Calculated properties

* SrCuNpSe4 (space group P21/m): r²SCAN nearest-neighbour Cu–Se distance 2.36 Å, nearest-neighbour Np–Se distance 2.87 Å, nearest-neighbour Sr–Se distance 3.08 Å
* CrGeNbO6 (space group P42nm): r²SCAN+U nearest-neighbour Ge–O distance 1.88 Å, nearest-neighbour Nb–O distance 1.94 Å, nearest-neighbour Cr–O distance 1.97 Å
* Ag6Au5Zn (space group Immm): r²SCAN nearest-neighbour Au–Zn distance 2.77 Å, nearest-neighbour Ag–Au distance 2.84 Å, nearest-neighbour spacing d(Ag–Ag) 2.85 Å, nearest-neighbour spacing d(Au–Au) 2.88 Å
* hungchaoite (MgB4O5(OH)4·7H2O): r²SCAN+rVV10 nearest-neighbour H–O distance 0.97 Å, nearest-neighbour B–O distance 1.37 Å, nearest-neighbour Mg–O distance 2.05 Å
* Cr2VC2 (space group Cmcm): r²SCAN nearest-neighbour V–C distance 1.97 Å, nearest-neighbour Cr–C distance 2.05 Å
* behierite (TaBO4): r²SCAN nearest-neighbour B–O distance 1.47 Å, nearest-neighbour Ta–O distance 2.04 Å
* FeZr2Sc (space group Imm2): r²SCAN nearest-neighbour Zr–Fe distance 2.59 Å, nearest-neighbour Sc–Fe distance 2.68 Å
* SnZnRu2 (space group Fm-3m): r²SCAN nearest-neighbour Ru–Sn distance 2.69 Å, nearest-neighbour Ru–Zn distance 2.69 Å